Calculated properties

- amorphous Ga2O3, Ga atom (bonded to 4 O; 3.65 Å from the defect) at an O vacancy holding one H (charge +1; as H on metal; the missing O was bonded to 3 Ga; nearest metals Ga at 1.8 Å, Ga at 2.2 Å, Ga at 2.3 Å, Ga at 3.1 Å and Ga at 3.6 Å): DFT-r2SCAN (remark: such values missed their lab check; a learned potential made the glass; the sign means little, as η is near 1) quadrupole interaction constant C_Q of the ⁷¹Ga nucleus 16.0 MHz, asymmetry parameter of the nuclear quadrupole interaction 0.98
- amorphous ternary oxide containing gallium and zinc in a mole ratio of 2 to 1, Ga atom (bonded to 4 O; 3.49 Å from the defect) at an O vacancy holding one H (charge -1; as H on metal; the missing O was bonded to 2 Ga and 2 Zn; nearest metals Ga at 1.8 Å, Zn at 2.1 Å, Zn at 2.1 Å, Ga at 2.4 Å and Ga at 3.3 Å): LAK on r2SCAN geometries (remark: such values missed their lab check; a learned potential made the glass; metals trap two of the electrons; includes a lasting rearrangement of the glass) quadrupole interaction constant C_Q of the ⁷¹Ga nucleus -18.4 MHz